Ni₃Ta₂ (P4/nmm) / DFT (r2SCAN) / volume 13.4 Å³ per atom
Ge₂Ir₂Sr (I4/mmm) / DFT-PBEsol / computed band gap 0.00 eV
As₃Sc₈Se₄ (C2/m) / DFT (r2SCAN) / volume 21.2 Å³ per atom
CaTiSiO5 (C2/c), (100) surface / DFT (r2SCAN) / surface energy 0.79 J/m²
Ag₂O₄Se (Fddd), gap: HSE06, wavelength: 589, thickness: 500 / r²SCAN with independent particles and HSE06's gap / spread of the onset of absorption between polarisations 0.09 eV / absorption coefficient at 589 nm 0.00 per μm / limiting solar efficiency of a film 500 nm thick 6.8 % / electronic permittivity by independent particles 3.71
Ga₂Nd₂Sb(101̄7) surface (R3̄m) / DFT (r2SCAN) / work function 3.78 eV
Bi₃S₆Te(3 0 1̄) surface (P2₁/m) / DFT (LDA) / surface energy 0.34 J/m²
SrGe7P10 (P1) / DFT-PBEsol / net magnetic moment 0.00 μB per atom
Ga2Si2O7 (C2/c), (10-1) surface / DFT (r2SCAN) / ionization potential 8.61 eV
As₇In₂₄IrSe₂₄ (Cm) / r²SCAN+rVV10 / volume 29.1 Å³ per atom
Cu₃GeSe₄ (I4̄2m) / r²SCAN+rVV10 / bulk modulus 76 GPa
cubic spinel In₂O₄Zn / r²SCAN+U / formation energy -1.84 eV per atom
MgO₃Zr (R3c), Se at an interstitial site / r²SCAN, against HSE06's band edges / defect's donor level, below the conduction-band bottom 2.95 eV / defect's acceptor level, above the valence-band top 3.72 eV / defect's deepest level, from the nearer band edge 2.95 eV
Ca₄Co₄GeO₃₂P₈Sr₃ (P1) / r²SCAN+U / volume 12.7 Å³ per atom
Al₁₂Mo (Im3̄) / r²SCAN+rVV10 / shear modulus 65 GPa / Young's modulus 160 GPa
Al₅CuSe₈ (F4̄3m) / DFT (r2SCAN) / electronic permittivity by r2SCAN 7.40